Calculated properties

compound	symmetry	case	theory	remark	result
Pb₂FeTaO₆	Fm-3m, cubic	-	PBE	not the ground state; doubtful: it includes the strain energy of another functional's geometry	ΔE_f -1.70 eV atom⁻¹
InGaO3	R-3	(0001) surface, 4.7 Å film	PBEsol	-	EA 4.02 eV
NbOBrI	C2, monoclinic	2D sheet, 2 monolayers	PBE+D2	-	EA 4.75 eV
La2Ni4Si3Ge	Amm2	-	revPBE	doubtful: it includes the strain energy of another functional's geometry	alloy formation enthalpy from the I4/mmm parent compounds LaNi₂Ge₂ and LaNi₂Si₂ -1.634 meV per atom
ordered Ga₀.₅Al₀.₅P (11-20) surface	P3m1, trigonal	5.8 Å thick layer	PBE0@PBE	-	EA 4.01 eV
Hf₃Zr₃C₅N	P31m, trigonal	-	PET-MAD-S 1.6 (machine-learned potential)	-	S-wave velocity of the polycrystalline material 3.697 km s⁻¹; elastic-constant Debye temperature T_D 524.2 K
ordered Sn₀.₅Ge₀.₂₅Si₀.₂₅	R3m, rhombohedral	neutral silicon antisite on the tin site (Si_{Sn}) (next to 1 Si and 3 Sn), supercell size: 28 atoms, reference: pure elements	SevenNet-0 (machine-learned potential)	-	E_f -0.27 eV
PtNiSi2	Pmn21	(100) surface, 8.8 Å film	PBEsol	doubtful: it includes the strain energy of another functional's geometry	γ_surf 1.85 J/m2
ordered Ga₀.₅Al₀.₅N	P3m1, trigonal	neutral gallium self-interstitial (Gaᵢ), 32-atom simulation cell	PBEsol	-	largest displacement magnitude among host-lattice atoms 0.754 Å
Ge2SiN4	P21/m	O substituting for N (site 3 of 4), 1 in 16	PBE	-	substitution energy -0.28 eV
Hf₂ZrTiO₈	C222, orthorhombic	-	r2SCAN	-	average electron effective mass 0.97 m₀
GeSi₄C	Cm, monoclinic	-	PET-MAD-S 1.6 (machine-learned potential)	-	modulus of rigidity (Hill average) 72.20 GPa; Hill-averaged Young's modulus 177.3 GPa
HfTa₂C₃	P-3m1, trigonal	neutral vacancy on the hafnium sublattice (V_{Hf}), supercell size: 24 atoms, reference: pure elements	PBEsol	-	E_f 6.57 eV
Ga₄Te₂SeS	P3m1, trigonal	-	PBE+D3(BJ)	-	C13 12.09 GPa; C33 37.84 GPa; C44 9.59 GPa; polycrystalline Poisson's ratio ν (Hill average) 0.253
ZnGePAs (11-20) surface	R3m, rhombohedral	5.9 Å thick layer	LDA	-	work function 5.29 eV
Na₆S₂O₈FCl	Fm-3m, cubic	neutral chlorine antisite on the sulfur site (Cl_{S}), 36-atom simulation cell	PBEsol	-	average outward displacement of the defect's nearest neighbors 0.126 Å; largest displacement magnitude among host-lattice atoms 0.126 Å